Calculated properties

Q: What does PBE0-D3(BJ)/SMD//B3LYP-D4 give for the Ge(SiH3)2(OH)-SiH3 + HF2⁻ + NH4⁺ reaction (aqueous, Ge-Si cleavage, SiGe cluster model) (reactants plus 3 explicit H2O, preformed etchant complex conc. 1 M, direct non-adduct route) (remark: this method missed its lab check; the change with temperature is unreliable; ωB97M-V's barriers for Ge and SiGe are far above those from measured etch rates)?
A: The log10 of the reaction rate per bond in 1/s from the Eyring equation at 80 °C with the preassociated etchant complex at 1 M is -11.4.

Q: What does LC-ωPBE-D3(BJ)/SMD//B3LYP-D4 give for the aqueous cleavage of the Si-O bond of Si(OH)3-OGe(OH)3 (a cluster model of SiGe's oxide) by HO2⁻ (keeping its O-O bond) (explicit solvation by 3 further H2O, 1 mol dm⁻³ etchant, by an associative mechanism) (remark: this method missed its lab check; the change with temperature is unreliable)?
A: The per-bond log10 TST rate (rate in s⁻¹) for 1 M etchant at T = 80 °C is 4.3.

Q: What does LC-ωPBE-D3(BJ)/SMD//B3LYP-D4 give for the wet-etch step in which HF in water breaks the Nb-O bond of the Nb2O5 cluster model NbO(OH)2-ONbO(OH)2 (with 3 extra explicit water molecules and 1 M etchant, route where the new group first attaches to the metal) (remark: this method missed its lab check; the change with temperature is unreliable; the metal has fewer neighbors than in many solids, so may react far more easily than its film; the metal may hold too few waters; ωB97M-V's barriers on metals are below measured ones; forms with a further bridge, which can be much lower, were left out)?
A: The per-bond log10 TST rate (rate in s⁻¹) for 1 M etchant at T = 80 °C is 7.8.

Q: What does PBE0-D3(BJ)/SMD//B3LYP-D4 give for aq. H2O2 oxidation of SiH2(GeH3)-GeH3 (Si-Ge bond, SiGe cluster model) (1 M etchant, +2 explicit H2O, multi-step oxidation) (remark: this method missed its lab check; the change with temperature is unreliable; ωB97M-V's barriers for Ge and SiGe are far above those from measured etch rates)?
A: The per-bond log10 TST rate (rate in s⁻¹) for 1 M etchant at T = 80 °C is -5.7.

Task: estimate the r²SCAN-D4/SMD//B3LYP-D4 result for the wet-etch step in which aqueous OH⁻ breaks the Si-O bond of the SiO2 cluster model SiF3-OSiF3 (explicit solvation by 3 further H2O, 1 mol dm⁻³ etchant, by an associative mechanism) (remark: this method missed its lab check; the change with temperature is unreliable).
Answer: per-bond log10 TST rate (rate in s⁻¹) for 1 M etchant at T = 80 °C 6.6

Q: What does PBE0-D3(BJ)/SMD//B3LYP-D4 give for the aqueous cleavage of the Si-Si bond of Si(OH)F-Si on an edge of a ten-atom cage cut from silicon and capped with H, as on a (100) face (a cluster model of silicon) by water (helped by H3PO4) (3 further explicit waters, etchant at 1 mol/L, associative path) (remark: this method missed its lab check; the change with temperature is unreliable)?
A: The per-bond log10 TST rate (rate in s⁻¹) for 1 M etchant at T = 80 °C is -1.4 and the per-bond log10 TST rate (rate in s⁻¹) for 1 M etchant at T = 160 °C is -0.7.

Q: What does LC-ωPBE-D3(BJ)/SMD//B3LYP-D4 give for the splitting of the silicon model compound SiH(SiH3)2-SiH3 at the Si-Si bond by HF in water (1 M etchant, +6 explicit H2O, direct reaction, no adduct formed) (remark: this method missed its lab check; the change with temperature is unreliable)?
A: The per-bond log10 TST rate (rate in s⁻¹) for 1 M etchant at T = 80 °C is -8.3.

Task: estimate the r²SCAN-D4/SMD//B3LYP-D4 result for aq. H2O2 oxidation of GaCl2(H2O)-PH2 (Ga-P bond, GaP cluster model) (1 M etchant, +3 explicit H2O, multi-step oxidation) (remark: this method missed its lab check; the change with temperature is unreliable; B3LYP-D4 and ωB97M-V disagree, so the saddle may be misplaced; the metal has fewer neighbors than in many solids, so may react far more easily than its film; the metal may hold too few waters; ωB97M-V's barriers on metals are below measured ones).
Answer: per-bond log10 TST rate (rate in s⁻¹) for 1 M etchant at T = 80 °C 5.0

Task: estimate the ωB97M-V/C-PCM//B3LYP-D4 result for the aqueous cleavage of the Si-N bond of Si(OPO(OH)2)(OH)2-NHSiH3 (a cluster model of nitride in phosphoric acid) by F⁻ with NH4⁺ (explicit solvation by 3 extra waters, 1 molar etchant in preassociated form, associative channel) (remark: this method missed its lab check; the change with temperature is unreliable; a deeper minimum may come first, from which it would be higher; ωB97M-V's Si-N barriers are far below those from measured etch rates).
Answer: log10 of the reaction rate per bond in 1/s from the Eyring equation at 80 °C with the preassociated etchant complex at 1 M 5.8

Q: What does ωB97M-V/C-PCM//B3LYP-D4 give for the aqueous cleavage of the Sn-O bond of Sn(OH)3-OSn(OH)3 (a cluster model of SnO2) by HF2⁻ (no further explicit waters, etchant at 1 mol/L, a path on which the metal first binds the new group) (remark: this method missed its lab check; the change with temperature is unreliable; the metal has fewer neighbors than in many solids, so may react far more easily than its film; the metal may hold too few waters; with so few waters the barrier may be far off; ωB97M-V's barriers on metals are below measured ones; forms with a further bridge, which can be much lower, were left out)?
A: The per-bond log10 TST rate (rate in s⁻¹) for 1 M etchant at T = 80 °C is 5.4.

Task: estimate the DLPNO-CCSD(T)/CBS//B3LYP-D4 plus ωB97M-V/SMD solvation result for the Si-C bond scission of SiF3-CH2NH2 by water in aqueous solution (cluster model of an as-made or plasma-exposed low-k film) (microsolvated by 3 additional waters, in pure water, associative channel) (remark: this method missed its lab check; the change with temperature is unreliable).
Answer: base-10 logarithm of the per-bond Eyring rate (s⁻¹) in neat water at 80 °C -8.5 and base-10 logarithm of the per-bond Eyring rate (s⁻¹) in neat water at 160 °C -4.6

Q: What does ωB97M-V/C-PCM//B3LYP-D4 give for the wet-etch step in which HCl in water breaks the Al-N bond of the AlN cluster model Al(OH)F(H2O)-NHAl(OH)2(H2O) (with 3 extra waters treated explicitly, 1 mol L⁻¹ preassembled etchant, metal first coordinates the incoming group) (remark: this method missed its lab check; the change with temperature is unreliable; the metal has fewer neighbors than in many solids, so may react far more easily than its film; the metal may hold too few waters; ωB97M-V's barriers on metals are below measured ones; forms with a further bridge, which can be much lower, were left out)?
A: The log10 of the reaction rate per bond in 1/s from the Eyring equation at 80 °C with the preassociated etchant complex at 1 M is -0.8.